First-principles data

Formula, Symmetry, Case, Theory, Mean in-plane stress σ_∥ (positive = tensile) [GPa]
Ge2Sb2Se2Te3, Cm, "biaxial ε_∥ = +3%, (001) plane", DFT-LDA, 3.046
SrHfTa2O8, Cm, "biaxial ε_∥ = +0.75%, (001) plane", SevenNet-0 (machine-learned potential), 0.084
ordered W0.5Mo0.5Si2, P2, "(001) plane strained biaxially by +3%, remaining dimensions unchanged", GGA-PBEsol, 13.28
zincblende CdTe, F-43m, "biaxial ε_∥ = +1.5%, (001) plane", GGA-PBEsol, 0.589